1. titanium nitride Ti3N (P-31c, no. 163): r2SCAN meta-GGA bulk modulus K 157 GPa
2. C14 ScFe2: r2SCAN meta-GGA bulk modulus K 113 GPa
3. mercury nickel oxide HgNi2O3 (R-3m, no. 166): r2SCAN+U bulk modulus K 156 GPa
4. Sc16NiGa6Al9 intermetallic (Fm-3m, no. 225): r2SCAN meta-GGA bulk modulus K 84 GPa
5. K3BiCd2O6 (C2/m): r2SCAN+rVV10 bulk modulus K 89 GPa
6. potassium oxide K2O (I4_1/amd, no. 141): r2SCAN meta-GGA bulk modulus K 21 GPa
7. chromium vanadium oxide CrV3O8 (C2, no. 5): r2SCAN+U bulk modulus K 136 GPa
8. Sc2WOs4IrB2 (P4/mbm): r2SCAN meta-GGA bulk modulus K 290 GPa